First-principles data

Calculations on magnesium phosphide in No. 164 with PW91 yield a bulk modulus of 60 GPa.
Calculations on Cd6SeTe5 in No. 65 with PET-MAD-S 1.6 (machine-learned potential) yield a bulk modulus of 51 GPa.
With DFT-LDA, we obtain for Cd2SeTe in No. 156 a bulk modulus of 52 GPa.
With GGA-PBEsol, we obtain for GaBP2 in No. 115 a bulk modulus of 117 GPa.
With Stillinger-Weber (force field), we obtain for Zn3Cd4SeTe6 in No. 160 a bulk modulus of 49 GPa.
With PET-OMat-S (machine-learned potential), we obtain for TaAs in Fm-3m a bulk modulus of 153 GPa.
With SevenNet-l3i5 (machine-learned potential), we obtain for InCuAu2 in No. 156 a bulk modulus of 91 GPa.
With PET-MAD-S 1.6 (machine-learned potential), we obtain for Sn2GeSi2 in No. 160 a bulk modulus of 59 GPa.
Calculations on TiTaPb2O6 in No. 225 with MACE-MPA-0 (machine-learned potential) yield a bulk modulus of 157 GPa.
Calculations on AlGaSc2O6 in No. 187 with SevenNet-0 (machine-learned potential) yield a bulk modulus of 182 GPa.
Calculations on HfSiC2 in No. 156 with MACE-MPA-0 (machine-learned potential) (remark: doubtful: it relaxed to a cell whose proportions differ from the given one's by over 8%) yield a bulk modulus of 162 GPa.
With SevenNet-0 (machine-learned potential), we obtain for FeAu3 in No. 12 (remark: doubtful: it relaxed to a cell whose proportions differ from the given one's by over 8%) a bulk modulus of 112 GPa.
Calculations on Ga4PN3 in No. 215 with GGA-PBEsol yield a bulk modulus of 146 GPa.
With GGA-PBE, we obtain for TaIrCo2 in P4/mmm a bulk modulus of 271 GPa.
With PET-OMat-S (machine-learned potential), we obtain for Cu2AgIn in No. 164 a bulk modulus of 83 GPa.
Calculations on Bi3AlGa2 in No. 186 with PET-OMat-S (machine-learned potential) yield a bulk modulus of 36 GPa.
With PET-OMat-S (machine-learned potential), we obtain for Sn2CGe in No. 156 a bulk modulus of 63 GPa.
With GGA-PBEsol, we obtain for ZnCdTe2 in No. 156 a bulk modulus of 44 GPa.
Calculations on Sn2GeSi in P-4m2 with GGA-PBEsol yield a bulk modulus of 57 GPa.
With GGA-PBE, we obtain for GeZr2O6 in C2 a bulk modulus of 7 GPa.
In the lab, Ti (phase not stated) shows a bulk modulus of 109.5 GPa (80 K). With DFT-LDA, we obtain for fcc titanium a bulk modulus of 121 GPa.
Calculations on CoPt4Pd3Si8 in Pm with PET-OMat-S (machine-learned potential) yield a bulk modulus of 163 GPa.
With GGA-PBEsol, we obtain for AlGa2PAs2 in No. 156 a bulk modulus of 75 GPa.
With GGA-PBEsol, we obtain for GaBaBO3F2 in No. 190 (constrained to the BaAlBO3F2 lattice) a bulk modulus of 86 GPa.
Calculations on Fe4CoPd5 in P4/mmm with EAM (force field) yield a bulk modulus of 178 GPa.
With optB88-vdW, we obtain for strontium nitride fluoride in No. 166 a bulk modulus of 63 GPa.
Calculations on ZnPb4S4Se in No. 8 with PET-OMat-S (machine-learned potential) yield a bulk modulus of 26 GPa.
With GGA-PBEsol, we obtain for SnGe in P63mc a bulk modulus of 53 GPa.
With GGA-PBEsol, we obtain for Cd3Na in No. 221 a bulk modulus of 39 GPa.
With GGA-PBEsol, we obtain for TiHf3C4 in No. 221 a bulk modulus of 255 GPa.
Calculations on copper(II) oxide in No. 186 with MACE-MPA-0 (machine-learned potential) (remark: doubtful: it relaxed to a cell whose proportions differ from the given one's by over 8%) yield a bulk modulus of 133 GPa.
Calculations on Pd4Ni3 in R-3m with MACE-MPA-0 (machine-learned potential) yield a bulk modulus of 170 GPa.